Simulation summary

KNiRhS₃ (P2₁/m)
functional: HSE06
calculated VBM–CBM gap: 1.71 eV

SrBi₂PdO₆ (R3)
functional: HSE06
calculated VBM–CBM gap: 2.23 eV

Ba₂Pd₁₂Si₇ (P6̄)
functional: HSE06
calculated VBM–CBM gap: 0.00 eV

RbAgYBr₅ (C2/c)
functional: r2SCAN+rVV10
calculated VBM–CBM gap: 3.39 eV

Zr₂CoPdCu (P2₁/m)
functional: r2SCAN
calculated VBM–CBM gap: 0.00 eV

germanium difluoride (C2/c)
functional: HSE06
calculated VBM–CBM gap: 5.00 eV

RbMgZrSe₃ (P2₁/m)
functional: HSE06
calculated VBM–CBM gap: 0.00 eV

SrLa₂Ni₄Ga₂ (C2/m)
functional: r2SCAN
calculated VBM–CBM gap: 0.00 eV

Y₆BiAs₃P₂ (C2/m)
functional: HSE06
calculated VBM–CBM gap: 0.00 eV

CaScMo2O8 (I-4)
functional: HSE06
calculated VBM–CBM gap: 1.81 eV

Cs2LaF6 (P-62m)
functional: HSE06
calculated VBM–CBM gap: 0.00 eV

Cu₃SiSeS₃ (Cm)
functional: r2SCAN
calculated VBM–CBM gap: 0.00 eV

TiIr₆Ga₅ (Immm)
functional: r2SCAN
calculated VBM–CBM gap: 0.00 eV

Co₃Ir (Imm2)
functional: HSE06
calculated VBM–CBM gap: 0.00 eV

ordered Ta₀.₅Nb₀.₅Pd (P4/mmm)
functional: r2SCAN
calculated VBM–CBM gap: 0.00 eV

Ba2Cu2AlF12 (P-1)
functional: HSE06
calculated VBM–CBM gap: 0.82 eV